Simulation summary

Compound; Case; Functional; Remark; Result
a bilayer of SnSSe (S-Sn-Se from the bottom) on ZrSe2 in AbC BcA stacking; sites lettered from the bottom, anions in capitals, strained to a common lattice; rev-vdW-DF2; "not checked against measurements; rough, as the gap is nearly or fully closed"; "electrostatic potential jump from the vacuum below to the vacuum above 186.0 mV; rigid-layer shear mode frequency 12.8 cm^-1; interlayer breathing mode frequency in the rigid-layer approximation 30.8 cm^-1"
a bilayer of GaSe-type Ga2SSe (S-Ga-Ga-Se from the bottom) on SnS2 in AbC BaaB stacking; sites lettered from the bottom, anions in capitals, strained to a common lattice; rev-vdW-DF2; not checked against measurements; "electrostatic potential jump from the vacuum below to the vacuum above 278.4 mV; rigid-layer shear mode frequency 16.8 cm^-1; interlayer breathing mode frequency in the rigid-layer approximation 29.1 cm^-1"
bilayer Ga₂Te₃ in the α-In₂Se₃ structure with oppositely polarized layers (tetrahedral sides inward, AcBbA BcCaB stacking); stacking listed bottom to top, anions in uppercase; HSE06-D3(BJ) on r2SCAN+rVV10 geometries; "not checked against measurements; a layer's own planes slip at some shifts, so it may keep its form only by symmetry"; electrostatic potential jump from the vacuum below to the vacuum above -34.8 mV
bilayer of GaSe-type Ga2SSe (S-Ga-Ga-Se from the bottom) in AbbA BaaB stacking; stacking listed bottom to top, anions in uppercase; rev-vdW-DF2; not checked against measurements; "electrostatic potential jump from the vacuum below to the vacuum above 492.1 mV; rigid-layer shear mode frequency 13.5 cm^-1; interlayer breathing mode frequency in the rigid-layer approximation 27.7 cm^-1"
ZrSSe stacked AbC AcB on a HfSe₂ layer, its S side down and Se side up (S-Zr-Se); atomic planes listed from the bottom, A/B/C for anions, layers strained to share one in-plane unit cell; optB86b-vdW; not checked against measurements; "electrostatic potential jump from the vacuum below to the vacuum above -3.4 mV; rigid-layer shear mode frequency 12.7 cm^-1; interlayer breathing mode frequency in the rigid-layer approximation 30.5 cm^-1"
SnSSe stacked AbC CaB on a PtSe₂ layer, its S side down and Se side up (S-Sn-Se); atomic planes listed from the bottom, A/B/C for anions, layers strained to share one in-plane unit cell; optB86b-vdW; not checked against measurements; electrostatic potential jump from the vacuum below to the vacuum above 371.4 mV
a parallel bilayer of GaS in AbbA BccB stacking; at -4% biaxial strain, sites lettered from the bottom, anions in capitals; HSE06-D3(BJ) on r2SCAN+rVV10 geometries; not checked against measurements; electrostatic potential jump from the vacuum below to the vacuum above -10.2 mV
PtSSe/ZrS₂ heterobilayer (PtSSe on top, ordered S-Pt-Se from the bottom) at the midpoint between the AbC AbC and AbC BcA stackings; atomic planes listed from the bottom, A/B/C for anions, layers strained to share one in-plane unit cell; rev-vdW-DF2; not checked against measurements; electrostatic potential jump from the vacuum below to the vacuum above 692.4 mV
bilayer of GaSe-type Ga2SeTe (Se-Ga-Ga-Te from the bottom) on SnSe2 in AbC AbbA stacking; atomic planes listed from the bottom, A/B/C for anions, layers strained to share one in-plane unit cell; HSE06-D3(BJ) on r2SCAN+rVV10 geometries; not checked against measurements; electrostatic potential jump from the vacuum below to the vacuum above 377.9 mV
a bilayer of GaSe-type GaInSe2 (Se-Ga-In-Se from the bottom) on SnSe2 in AbC CaaC stacking; sites lettered from the bottom, anions in capitals, strained to a common lattice; rev-vdW-DF2; not checked against measurements; electrostatic potential jump from the vacuum below to the vacuum above -156.7 mV
bilayer of BiTeI (Te-Bi-I from the bottom) in AbC AbC stacking; stacking listed bottom to top, anions in uppercase; optB86b-vdW; not checked against measurements; "electrostatic potential jump from the vacuum below to the vacuum above -798.8 mV; rigid-layer shear mode frequency 12.6 cm^-1; interlayer breathing mode frequency in the rigid-layer approximation 21.0 cm^-1"
bilayer of GaSe-type GaInSe2 (Se-Ga-In-Se from the bottom) in AbbA AccA stacking; stacking listed bottom to top, anions in uppercase; HSE06-D3(BJ) on r2SCAN+rVV10 geometries; not checked against measurements; electrostatic potential jump from the vacuum below to the vacuum above -466.6 mV
bilayer of GaSe-type In2SeTe (Se-In-In-Te from the bottom) in AbbA BaaB stacking; stacking listed bottom to top, anions in uppercase; r2SCAN+rVV10; not checked against measurements; "electrostatic potential jump from the vacuum below to the vacuum above 504.5 mV; bottom-to-top interlayer electron transfer Δn 2.03 ×10¹² cm⁻²"
bilayer of GaSe-type Ga2SeTe (Se-Ga-Ga-Te from the bottom) on ZrSe2 midway between AbC AccA and AbC BaaB stacking; atomic planes listed from the bottom, A/B/C for anions, layers strained to share one in-plane unit cell; optB86b-vdW; "not checked against measurements; rough, as the gap is nearly or fully closed"; electrostatic potential jump from the vacuum below to the vacuum above 400.5 mV
a bilayer of HfSSe (Se-Hf-S from the bottom) on ZrS2 in AbC AcB stacking; sites lettered from the bottom, anions in capitals, strained to a common lattice; rev-vdW-DF2; not checked against measurements; "electrostatic potential jump from the vacuum below to the vacuum above 104.6 mV; rigid-layer shear mode frequency 15.4 cm^-1; interlayer breathing mode frequency in the rigid-layer approximation 35.3 cm^-1"
bilayer of GaSe-type GaInS2 (S-Ga-In-S from the bottom) on PtSe2 in AbC AccA stacking; atomic planes listed from the bottom, A/B/C for anions, layers strained to share one in-plane unit cell; optB86b-vdW; not checked against measurements; "electrostatic potential jump from the vacuum below to the vacuum above -227.1 mV; rigid-layer shear mode frequency 16.2 cm^-1; interlayer breathing mode frequency in the rigid-layer approximation 25.6 cm^-1"
bilayer of GaSe-type GaInTe2 (Te-Ga-In-Te from the bottom) in AbbA AbbA stacking; stacking listed bottom to top, anions in uppercase; rev-vdW-DF2; not checked against measurements; electrostatic potential jump from the vacuum below to the vacuum above -131.1 mV
HfSSe/SnS₂ heterobilayer (HfSSe on top, ordered Se-Hf-S from the bottom) at the midpoint between the AbC AbC and AbC BcA stackings; atomic planes listed from the bottom, A/B/C for anions, layers strained to share one in-plane unit cell; optB86b-vdW; not checked against measurements; electrostatic potential jump from the vacuum below to the vacuum above 56.5 mV
bilayer of α-In2Se3-type Al2Se3 (fourfold side down) in AbBcA CaAbC stacking; stacking listed bottom to top, anions in uppercase; optB86b-vdW; "not checked against measurements; rough, as the gap is nearly or fully closed"; "electrostatic potential jump from the vacuum below to the vacuum above -3320.8 mV; rigid-layer shear mode frequency 12.6 cm^-1; interlayer breathing mode frequency in the rigid-layer approximation 26.4 cm^-1"
antiparallel bilayer of CdI2-type ZnBr2 on PtSe2 in AbC CbA stacking; atomic planes listed from the bottom, A/B/C for anions, layers strained to share one in-plane unit cell; optB86b-vdW; not checked against measurements; electrostatic potential jump from the vacuum below to the vacuum above 108.5 mV
a bilayer of SnSSe (S-Sn-Se from the bottom) on HfSe2 in AbC BaC stacking; sites lettered from the bottom, anions in capitals, strained to a common lattice; rev-vdW-DF2; not checked against measurements; "electrostatic potential jump from the vacuum below to the vacuum above 168.6 mV; rigid-layer shear mode frequency 13.4 cm^-1; interlayer breathing mode frequency in the rigid-layer approximation 28.4 cm^-1"
a parallel bilayer of H-WTe2 on ZrS2 in AbC CaC stacking; sites lettered from the bottom, anions in capitals, strained to a common lattice; rev-vdW-DF2; "not checked against measurements; rough, as the gap is nearly or fully closed"; electrostatic potential jump from the vacuum below to the vacuum above 616.5 mV
ZrSSe (Se-Zr-S from the bottom) on PtSe₂ bilayer with the top layer displaced halfway from the AbC AcB toward the AbC BaC stacking; atomic planes listed from the bottom, A/B/C for anions, layers strained to share one in-plane unit cell; rev-vdW-DF2; not checked against measurements; electrostatic potential jump from the vacuum below to the vacuum above 25.8 mV
a bilayer of ZrSSe (S-Zr-Se from the bottom) on GaSe in AbbA AbC stacking; sites lettered from the bottom, anions in capitals, strained to a common lattice; optB86b-vdW; not checked against measurements; electrostatic potential jump from the vacuum below to the vacuum above -221.9 mV
GaSe multilayer of 4 layers with stacking sequence AbbA, CaaC, AbbA, BccB; stacking listed bottom to top, anions in uppercase; HSE06-D3(BJ) on r2SCAN+rVV10 geometries; not checked against measurements; "electrostatic potential jump from the vacuum below to the vacuum above -15.4 mV; out-of-plane 2D polarisation (positive upwards) -0.136 pC/m"
bilayer of GaSe-type Ga2SSe (S-Ga-Ga-Se from the bottom) on HfS2 in AbC CbbC stacking; atomic planes listed from the bottom, A/B/C for anions, layers strained to share one in-plane unit cell; rev-vdW-DF2; not checked against measurements; electrostatic potential jump from the vacuum below to the vacuum above 373.1 mV
a bilayer of GaSe-type Ga2SSe (S-Ga-Ga-Se from the bottom) on PtSe2 in AbC AccA stacking; sites lettered from the bottom, anions in capitals, strained to a common lattice; optB86b-vdW; not checked against measurements; "electrostatic potential jump from the vacuum below to the vacuum above 401.9 mV; rigid-layer shear mode frequency 15.3 cm^-1; interlayer breathing mode frequency in the rigid-layer approximation 25.0 cm^-1"